DFT results

Task: estimate the mBJ result for Pb2Zr2SSe5 (Amm2, #38) (remark: doubtful).
Answer: hole effective mass (harmonic mean over directions) 0.951 m_0

Q: What does GGA-PBE give for wurtzite aluminum nitride (P63mc, #186) (external pressure of 3 GPa)?
A: The hole effective mass (harmonic mean over directions) is 0.659 m_0.

Task: estimate the PBE+D3(BJ) result for Hf2ZrS5Se (P3m1, #156).
Answer: hole effective mass (harmonic mean over directions) 0.306 m_0

Q: What does GGA-PBE give for YSc2InN4 (I-4m2) (+2% biaxial strain in the (001) plane) (remark: doubtful)?
A: The hole effective mass (harmonic mean over directions) is 0.292 m_0.

Task: estimate the SCAN result for ScBi2AlO6 (R3) (+1% biaxial strain in the (0001) plane) (remark: doubtful).
Answer: hole effective mass (harmonic mean over directions) 2.206 m_0

Task: estimate the GGA-PBE result for CdZn5O6 (P3m1, #156) ((0001) in-plane biaxial strain of +0.5%) (remark: doubtful: the gap is so narrow that the bands may be inverted).
Answer: hole effective mass (harmonic mean over directions) 0.317 m_0

Q: What does PBE+D3(BJ) give for BeBrCl (Pbam, #55) (under uniaxial strain of -3% in the [001] direction, other dimensions fixed)?
A: The hole effective mass (harmonic mean over directions) is 2.277 m_0, the elastic strain energy is 4.153 meV per atom and the σ (uniaxial, tension positive) is -1.703 GPa.

Q: What does GLLB-SC give for Cu2InScO4 (P-3m1) (+1.5% biaxial strain in the (11-20) plane) (remark: doubtful)?
A: The hole effective mass (harmonic mean over directions) is 2.731 m_0.

Q: What does PBE+D3 give for Ga3AlP4 (Amm2, #38) (external pressure of 4.5 GPa)?
A: The hole effective mass (harmonic mean over directions) is 0.248 m_0.

Task: estimate the r²SCAN result for InScN2 (Cm, #8) (remark: doubtful).
Answer: hole effective mass (harmonic mean over directions) 0.698 m_0

Q: What does GGA-PBE give for SrSc2ZrO6 (R32)?
A: The hole effective mass (harmonic mean over directions) is 0.871 m_0.

Q: What does LDA give for ScBN2 (C2/m) (remark: doubtful: the gap is so narrow that the bands may be inverted)?
A: The hole effective mass (harmonic mean over directions) is 1.381 m_0.

Q: What does GGA-PBEsol give for smithsonite (zinc carbonate) ((10-10) in-plane biaxial strain of +1.5%)?
A: The hole effective mass (harmonic mean over directions) is 1.579 m_0, the elastic strain energy is 1.975 meV per atom and the mean in-plane stress (negative in compression) is 2.821 GPa.

Q: What does GGA-PBE give for ZrGeO4 (I-4m2) (at 8 GPa)?
A: The hole effective mass (harmonic mean over directions) is 4.358 m_0.

Q: What does GGA-PBEsol give for beta-magnesium diphosphate ((001) in-plane biaxial strain of +0.8%)?
A: The hole effective mass (harmonic mean over directions) is 2.165 m_0, the elastic strain energy is 0.597 meV per atom and the mean in-plane stress (negative in compression) is 1.439 GPa.

Task: estimate the PBE+D3(BJ) result for AlB5N6 (R32) (-1.6% uniaxial strain along [11-20]).
Answer: hole effective mass (harmonic mean over directions) 1.671 m_0, elastic strain energy 3.456 meV per atom and σ (uniaxial, tension positive) -6.941 GPa

Task: estimate the optB88-vdW result for Al3AsSb2 (I-4m2, #119).
Answer: hole effective mass (harmonic mean over directions) 0.187 m_0

Q: What does rev-vdW-DF2 give for Mo4Se7Te (Cm, #8) (under uniaxial strain of +2% in the [001] direction, other dimensions fixed)?
A: The hole effective mass (harmonic mean over directions) is 1.037 m_0, the elastic strain energy is 4.010 meV per atom and the σ (uniaxial, tension positive) is 3.135 GPa.

Q: What does GGA-PBE give for Y2TaNbO8 (C2, #5) ((010) in-plane biaxial strain of -2.4%)?
A: The hole effective mass (harmonic mean over directions) is 1.856 m_0.

Q: What does GGA-PBEsol give for Be2ZnCdO4 (Pm, #6) (remark: doubtful)?
A: The hole effective mass (harmonic mean over directions) is 0.953 m_0.

Task: estimate the GGA-PBEsol result for Pb3MgS4 (R-3m, #166) (remark: doubtful: the gap is so narrow that the bands may be inverted).
Answer: hole effective mass (harmonic mean over directions) 0.176 m_0

Q: What does mBJ give for BaSrZr2O6 (Amm2, #38) (remark: doubtful)?
A: The hole effective mass (harmonic mean over directions) is 1.592 m_0.

Q: What does PBE+D3 give for GaAl6NAs6 (Imm2, #44)?
A: The hole effective mass (harmonic mean over directions) is 0.211 m_0.

Q: What does MS2 give for M'-yttrium tantalate (external pressure of 5 GPa)?
A: The hole effective mass (harmonic mean over directions) is 1.888 m_0.

Q: What does GGA-PBEsol give for CdSiP2 (I-42d)?
A: The hole effective mass (harmonic mean over directions) is 0.258 m_0.
Measurements on CdSiP2 (I-42d) find a hole mass of 0.7 m_e (chalcopyrite).

Task: estimate the GGA-PBE result for InGaO3 (R32, #155) ((11-20) in-plane biaxial strain of -0.5%) (remark: doubtful).
Answer: hole effective mass (harmonic mean over directions) 2.127 m_0

Task: estimate the r²SCAN result for YSc2N3 (Cmcm) (-2.25% uniaxial strain along [010]).
Answer: hole effective mass (harmonic mean over directions) 0.363 m_0, elastic strain energy 1.813 meV per atom and σ (uniaxial, tension positive) -1.625 GPa

Q: What does GGA-PBEsol give for AlGaMgO4 (R3m) (+2.4% biaxial strain in the (11-20) plane)?
A: The hole effective mass (harmonic mean over directions) is 1.464 m_0, the elastic strain energy is 8.349 meV per atom and the mean in-plane stress (negative in compression) is 5.550 GPa.

Q: What does r2SCAN+rVV10 give for ScBaPI2 (P-6m2) (at 6 GPa)?
A: The hole effective mass (harmonic mean over directions) is 0.238 m_0.

Q: What does optB88-vdW give for CdSn2GeO4 (Cm) (at 4.5 GPa) (remark: doubtful)?
A: The hole effective mass (harmonic mean over directions) is 1.496 m_0.

Task: estimate the GGA-PBE result for SnSi2O6 (C2, #5) ((001) in-plane biaxial strain of -1.5%).
Answer: hole effective mass (harmonic mean over directions) 3.089 m_0

Task: estimate the TPSS result for GeSi3 (P3m1, #156).
Answer: hole effective mass (harmonic mean over directions) 0.211 m_0